## α-quartz silicon dioxide [P3221], interstitial carbon (C(i)), charge +1, spin 1/2, about C1 symmetry, nucleus: O with 2 Si at 1.58 to 1.63 Å, 3.67 Å from the atom with the most spin
PBEsol on HSE06 geometries results
remark: a lower, rearranged state exists
isotropic hyperfine interaction with the oxygen-17 nucleus: -13.4 MHz
¹⁷O axial hyperfine parameter b with A∥ = a + 2b: -3.70 MHz
¹⁷O NQCC: -4.48 MHz
integrated spin magnetization in the atom's Voronoi volume: 0.021 electrons